{"compound": "Hf2SnN MAX phase", "space_group": "P6_3/mmc, no. 194", "method": "r2SCAN meta-GGA", "net magnetic moment [μB per atom]": 0.0}